{"formula": "W3Pd on amorphous SiO2", "xc": "DFT (r2SCAN)", "remark": "a learned potential made the glass", "effective work function [eV]": 4.26, "work function of the parted electrode [eV]": 4.29, "unrelaxed work of separation [J/m²]": 1.18}
{"formula": "a-HfO2 covered by AuPt", "xc": "DFT (r2SCAN)", "remark": "a learned potential made the glass; this method failed a lab check: effective work function on HfO₂", "effective work function [eV]": 5.07}
{"formula": "a-HfO2 covered by PbSn", "xc": "DFT (r2SCAN)", "remark": "a learned potential made the glass; this method failed a lab check: effective work function on HfO₂", "effective work function [eV]": 4.12}
{"formula": "a-HfSiO4 covered by Al3Hf", "xc": "DFT (r2SCAN)", "remark": "a learned potential made the glass; this method failed a lab check: effective work function on HfO₂", "effective work function [eV]": 3.90}
{"formula": "a-HfO2 covered by Pt3Cr", "xc": "DFT (r2SCAN)", "remark": "a learned potential made the glass; this method failed a lab check: effective work function on HfO₂", "effective work function [eV]": 4.79}
{"formula": "a-ZrO2 covered by NbSr", "xc": "DFT (r2SCAN)", "remark": "a learned potential made the glass; this method failed a lab check: effective work function on HfO₂", "effective work function [eV]": 3.51}
{"formula": "a-SiO2 covered by Os3Y", "xc": "DFT (r2SCAN)", "remark": "a learned potential made the glass", "effective work function [eV]": 3.41, "work function of the parted electrode [eV]": 2.70, "unrelaxed work of separation [J/m²]": 1.88}
{"formula": "a-Al2O3 covered by CdNb", "xc": "DFT (r2SCAN)", "remark": "a learned potential made the glass; this method failed a lab check: effective work function on HfO₂", "effective work function [eV]": 3.85}
{"formula": "a-SiO2 covered by Zn3Nb", "xc": "DFT (r2SCAN)", "remark": "a learned potential made the glass", "effective work function [eV]": 3.86, "work function of the parted electrode [eV]": 4.19, "unrelaxed work of separation [J/m²]": 0.217}
{"formula": "a-HfO2 covered by PtSn", "xc": "DFT (r2SCAN)", "remark": "a learned potential made the glass; this method failed a lab check: effective work function on HfO₂", "effective work function [eV]": 4.43}
{"formula": "Mo3Nb on amorphous HfO2", "xc": "DFT (r2SCAN)", "remark": "a learned potential made the glass; this method failed a lab check: effective work function on HfO₂", "effective work function [eV]": 3.85}
{"formula": "Al on amorphous HfO2", "xc": "DFT (r2SCAN)", "remark": "a learned potential made the glass; this method failed a lab check: effective work function on HfO₂", "effective work function [eV]": 3.41}
{"formula": "Pt3Mg on amorphous HfSiO4", "xc": "DFT (r2SCAN)", "remark": "a learned potential made the glass; this method failed a lab check: effective work function on HfO₂", "effective work function [eV]": 4.44}
{"formula": "a-ZrO2 covered by Rh3Al", "xc": "DFT (r2SCAN)", "remark": "a learned potential made the glass; this method failed a lab check: effective work function on HfO₂", "effective work function [eV]": 4.43}
{"formula": "a-Al2O3 covered by Re", "xc": "DFT (r2SCAN)", "remark": "a learned potential made the glass; this method failed a lab check: effective work function on HfO₂", "effective work function [eV]": 4.35}
{"formula": "a-Al2O3 covered by GaPb", "xc": "DFT (r2SCAN)", "remark": "a learned potential made the glass; this method failed a lab check: effective work function on HfO₂", "effective work function [eV]": 4.12}
{"formula": "a-Al2O3 covered by IrTl", "xc": "DFT (r2SCAN)", "remark": "a learned potential made the glass; this method failed a lab check: effective work function on HfO₂", "effective work function [eV]": 4.04}
{"formula": "a-HfO2 covered by MoSc", "xc": "DFT (r2SCAN)", "remark": "a learned potential made the glass; this method failed a lab check: effective work function on HfO₂", "effective work function [eV]": 3.37}
{"formula": "Sr on amorphous HfO2", "xc": "DFT (r2SCAN)", "remark": "a learned potential made the glass; this method failed a lab check: effective work function on HfO₂", "effective work function [eV]": 3.20}
{"formula": "a-ZrO2 covered by BeSi3", "xc": "DFT (r2SCAN)", "remark": "a learned potential made the glass; this method failed a lab check: effective work function on HfO₂", "effective work function [eV]": 3.74}
{"formula": "PtSr on amorphous Al2O3", "xc": "DFT (r2SCAN)", "remark": "a learned potential made the glass; this method failed a lab check: effective work function on HfO₂", "effective work function [eV]": 3.35}
{"formula": "Sb3W on amorphous SiO2", "xc": "DFT (r2SCAN)", "remark": "a learned potential made the glass", "effective work function [eV]": 4.47, "work function of the parted electrode [eV]": 4.35, "unrelaxed work of separation [J/m²]": 0.067}
{"formula": "Tc3Al on amorphous ZrO2", "xc": "DFT (r2SCAN)", "remark": "a learned potential made the glass; this method failed a lab check: effective work function on HfO₂", "effective work function [eV]": 4.03}
{"formula": "OsTi on amorphous SiO2", "xc": "DFT (r2SCAN)", "remark": "a learned potential made the glass", "effective work function [eV]": 3.84, "work function of the parted electrode [eV]": 3.41, "unrelaxed work of separation [J/m²]": 2.34}
{"formula": "a-ZrO2 covered by Hf3Sb", "xc": "DFT (r2SCAN)", "remark": "a learned potential made the glass; this method failed a lab check: effective work function on HfO₂", "effective work function [eV]": 3.70}
{"formula": "a-ZrO2 covered by Ti3Zr", "xc": "DFT (r2SCAN)", "remark": "a learned potential made the glass; this method failed a lab check: effective work function on HfO₂", "effective work function [eV]": 3.72}
{"formula": "a-SiO2 covered by Pt3Be", "xc": "DFT (r2SCAN)", "remark": "a learned potential made the glass", "effective work function [eV]": 5.00, "work function of the parted electrode [eV]": 5.27, "unrelaxed work of separation [J/m²]": 0.544}
{"formula": "a-HfO2 covered by HfRu", "xc": "DFT (r2SCAN)", "remark": "a learned potential made the glass; this method failed a lab check: effective work function on HfO₂", "effective work function [eV]": 3.73}
{"formula": "a-HfO2 covered by Ta3V", "xc": "DFT (r2SCAN)", "remark": "a learned potential made the glass; this method failed a lab check: effective work function on HfO₂", "effective work function [eV]": 3.61}
{"formula": "AlIr on amorphous SiO2", "xc": "DFT (r2SCAN)", "remark": "a learned potential made the glass", "effective work function [eV]": 4.14, "work function of the parted electrode [eV]": 4.29, "unrelaxed work of separation [J/m²]": 1.17}
{"formula": "a-ZrO2 covered by Ta3Co", "xc": "DFT (r2SCAN)", "remark": "a learned potential made the glass; this method failed a lab check: effective work function on HfO₂", "effective work function [eV]": 4.01}
{"formula": "Bi3Sr on amorphous HfO2", "xc": "DFT (r2SCAN)", "remark": "a learned potential made the glass; this method failed a lab check: effective work function on HfO₂", "effective work function [eV]": 3.55}